First-principles data

At the MS2 level, the Va_Al[0] defect (site 5 of 5) in ordered W0.5Mo0.5Al5 (P312, #149) (36-atom supercell) (remark: doubtful: the average over energy may be far from the value at the Fermi level itself, and can even change the other way) shows a mean density of states in a window of roughly ±0.4 eV centred on E_F of 0.259 states/eV per atom. According to DFT-PBE, the (110) surface of half-Heusler lithium zinc nitride (slab thickness = 10.4 Å) has an ionization potential (IP) of 3.74 eV. At the DFT-r2SCAN level, the (11-20) surface of Mo3CrN4 (molybdenum chromium nitride) (P-6m2, #187) (slab thickness = 4.2 Å) (remark: doubtful) shows a mean density of states in a window of roughly ±0.2 eV centred on E_F of 0.406 states/eV per atom. According to PET-OMat-S+D3(BJ) (machine-learned potential), the Pb_Al defect (site 2 of 2) in defect chalcopyrite Al2CdTe4 (substitution level 1/10) has an energy of substitution of 1.29 eV. At the DFT-PBEsol level, the (110) surface of cubic boron phosphide (slab thickness = 8.0 Å) shows an ionization potential (IP) of 5.68 eV. According to DFT-PBEsol, TaVH (tantalum vanadium hydride) (Cm, #8) has a unit-cell parameter a of 4.597 Å, a unit-cell parameter b of 3.212 Å, a c of 4.473 Å, a mass density of 11.71 g/cm^3, an average nearest-neighbor distance of 1.825 Å and an interaxial angle β in the conventional cell of 90.20 degrees. At the MACE-MPA-0 (machine-learned potential) level, ordered NiGe0.5Si0.5 (P2_1/m, #11) shows a formation energy from the elements of -0.41 eV atom⁻¹. According to PBEsol+D3(BJ), a neutral Al interstitial in Al2NP (R3m) (28-atom cell, from the pure elements) (remark: doubtful: it includes the strain energy of another functional's geometry) has a formation energy E_f of 1.53 eV. According to PBE0@PBE, the (010) surface of MgZn2O3 (magnesium zinc oxide) (Imm2, #44) (slab thickness = 19.4 Å) has an ionization potential (IP) of 8.08 eV. According to PET-OMAD-S (machine-learned potential), La4N2S3 (Pnnm, #58) (remark: doubtful: it relaxed to a cell whose proportions differ from the given one's by over 8%) has a mean atomic volume of 24.1 Å^3/atom. At the DFT-PBE level, a freestanding sheet of SSe3SnZr (Cm, #8) (2L) shows a computed bandgap energy of 0.62 eV. At the DFT-PBE level, ordered K0.25Rb0.75CdCl3 (Im-3m, #229) (remark: doubtful: the cell and its end members may not have kept one structure) shows an energy relative to the composition-weighted average of RbCdCl3 and KCdCl3 in their Pm-3m forms of 0.025 meV atom⁻¹. At the RPBE level, the Ge_B defect in a sheet of boron nitride (substitution level 1/16) (remark: doubtful) shows an electron affinity χ of 3.92 eV. At the DFT-PBEsol level, the Sb_Ge defect (site 2 of 2) in ordered Hf0.5Zr0.5GeO4 (C2, #5) (substitution level 1/4) (remark: doubtful: it relaxed to a cell whose proportions differ from the given one's by over 8%) shows a total magnetization of the cell of 0.962 μ_B and a largest local spin magnetic moment μ_spin of 0.244 μ_B. According to DFT-PBEsol, the (110) surface of C2Hf3N (I4/mmm, #139) (slab thickness = 6.9 Å) has a surface energy of 1.88 J/m². At the DFT-PBE level, a neutral N vacancy (site 4 of 6) in InGa3Al2N6 (P3m1) (36-atom cell) shows a mean radial displacement of the defect's first coordination shell (positive outward) of -0.033 Å and a maximum host-atom displacement of 0.056 Å. At the LAK level, the Zr_Hf[0] defect in ordered Hf0.25Zr0.75 (P-6m2, #187) (36-atom supercell) shows a mean density of states in a window of roughly ±0.4 eV centred on E_F of 0.785 states/eV per atom. According to DFT-PBEsol, N substituting for C in Nb2C (P-3m1) (11.1% N) has a mean density of states in a window of roughly ±0.4 eV centred on E_F of 0.470 states/eV per atom. According to DFT-r2SCAN, a freestanding sheet of Ta2VS6 (tantalum vanadium sulfide) (remark: doubtful) has an ionization potential (IP) of 6.02 eV. According to DFT (LDA), the Sb_Ge defect in GeO6Si2 (C2, #5) (substitution level 1/4) (remark: doubtful) has an energy of substitution of 2.80 eV. At the DFT-r2SCAN level, Sn substituting for Ge (site 5 of 9) in Ge3Si (P3m1) (1 in 27) shows an energy of substitution of 0.35 eV. At the DFT-PBEsol level, CdHgZr2S6 (R32) shows a harmonic average of the effective mass of holes over crystal directions of 0.852 mₑ, an arithmetic mean of the Voigt and Reuss shear moduli of 26.12 GPa, a Young's modulus (Voigt–Reuss–Hill average) of 71.29 GPa, a Γ-point frequency of the computational cell's topmost phonon branch of 389.3 cm⁻¹, a Poisson's ratio (Voigt–Reuss–Hill average) of 0.364 and a longitudinal wave velocity of the polycrystalline aggregate of 4.862 km/s. According to DFT (LDA), InGaNAs (P3m1) has a formation energy from the elements of 0.10 eV atom⁻¹. At the LAK level, the Va_Ti[0] defect in ordered Hf0.25Ti0.75N (Pm-3m, #221) (32-atom supercell) shows a mean density of states in a window of roughly ±0.4 eV centred on E_F of 0.397 states/eV per atom. At the PBE+D3(BJ) level, a sheet of InGaS2 (R3m) (4 layers) shows an energy of cleavage of 0.31 J/m². According to DFT-PBEsol, the (001) surface of theta-aluminum oxide (slab thickness = 21.9 Å) has an ionization potential (IP) of 6.65 eV. According to DFT-r2SCAN, the Ga_Cd defect in ordered CdAs0.5P1.5 (C2, #5) (substitution level 1/8) has a computed largest gap near E_F of 0.611 eV and a computed energy separation between the highest filled and lowest empty states of 0.000 eV. At the DFT-PBE level, a (010) film of TiSi (about 8 Å thick, with Zr for the outermost Ti) shows a mean density of states in a window of roughly ±0.2 eV centred on E_F of 0.636 states/eV per atom. At the PBE+D3(BJ) level, Bi6SeTe5 (P3m1, #156) shows a formation energy from the elements of -0.23 eV atom⁻¹. At the MACE-MPA-0 (machine-learned potential) level, a neutral Te-on-Sb antisite in YGe2SbTe5 (P3m1) (36-atom cell, from the pure elements) (remark: doubtful: it includes the strain energy of another functional's geometry) shows a formation energy E_f of 0.76 eV. At the DFT-HSE06 level, a freestanding sheet of SSeW (P-3m1, #164) (1 ML) (remark: doubtful: the step to a band edge, which was taken from another method's bands, may not hold here) shows an ionization potential (IP) of 6.18 eV. According to PET-OMat-S (machine-learned potential), the (11-20) surface of Br3Cl3Cs2Ti (R3m, #160) (slab thickness = 7.4 Å) has a surface energy of 0.06 J/m².